Simulation summary

With DFT-r2SCAN, we obtain for Ru₃CrV₄ (P4/mmm) a DOS within ~0.2 eV of EF of 0.993 states/eV per atom.
With DFT-PBEsol, we obtain for MoRu₉ (P-6m2) a DOS within ~0.2 eV of EF of 0.838 states/eV per atom.
Calculations on Ga₂PbAgBa (Imm2) with vdW-DF yield a DOS within ~0.2 eV of EF of 0.428 states/eV per atom.
With DFT-r2SCAN, we obtain for Pt₂LaSbAs (P4/nmm) a DOS within ~0.2 eV of EF of 0.296 states/eV per atom.
With rVV10, we obtain for In₂Rh₄HfSi (P4/mmm) ((001) biaxial strain, ε = +1%) a DOS within ~0.2 eV of EF of 0.556 states/eV per atom.
Calculations on YGa2 (Cmcm) with DFT-PBEsol yield a DOS within ~0.2 eV of EF of 0.466 states/eV per atom.
Calculations on Ag₃Pt₂ (I4/mmm) with DFT (LDA) yield a DOS within ~0.2 eV of EF of 0.503 states/eV per atom.
Calculations on Ti2Mo2C3N (R-3m) (on the lattice of Ti2Cr2C3N) with r2SCAN+rVV10 yield a DOS within ~0.2 eV of EF of 0.278 states/eV per atom.
With DFT-PBEsol, we obtain for face-centered cubic W a DOS within ~0.2 eV of EF of 1.273 states/eV per atom and an average vF of 4.819 10⁵ m/s.
Calculations on Nb₂PdSe₆ (C2/m) ((100) biaxial strain, ε = -0.5%) with DFT-r2SCAN yield a DOS within ~0.2 eV of EF of 0.152 states/eV per atom.
Calculations on SnCdS (Cmcm) (at 1 gigapascals) with DFT (LDA) yield a DOS within ~0.2 eV of EF of 0.264 states/eV per atom.
Calculations on RhCoMo₄ (F-43m) (at the lattice parameters of Cr₄CoRh) with DFT (LDA) yield a DOS within ~0.2 eV of EF of 0.670 states/eV per atom.
Calculations on NiPd₄Ru₄ (I4/mmm) (+1% [001] uniaxial strain) with DFT-PBEsol yield a DOS within ~0.2 eV of EF of 1.435 states/eV per atom, a total energy per atom referenced to zero strain of 1.068 meV atom⁻¹ and a longitudinal stress in uniaxial tension (+) or compression (−) of 2.624 GPa.
With DFT-r2SCAN, we obtain for WNbTi₂C₃ (Cm) ((001) biaxial strain, ε = +2.4%) (remark: doubtful: the average over energy may be far from the value at the Fermi level itself, and can even change the other way) a DOS within ~0.2 eV of EF of 0.387 states/eV per atom.
Calculations on La2BiAs (P4/mmm) with DFT-r2SCAN yield a DOS within ~0.2 eV of EF of 0.055 states/eV per atom, a VRH shear modulus G of 36.10 GPa, a Hill Young's modulus EH of 90.00 GPa, a second-order elastic constant C11 of 104.4 GPa, a second-order elastic constant C12 of 52.91 GPa and a second-order elastic constant C13 of 19.64 GPa.
With DFT-PBEsol, we obtain for AlAu₄Ag₄ (Cm) ((001) biaxial strain, ε = +2%) a DOS within ~0.2 eV of EF of 0.297 states/eV per atom, a total energy per atom referenced to zero strain of 3.346 meV atom⁻¹ and an average in-plane stress (tensile positive) of 1.449 GPa.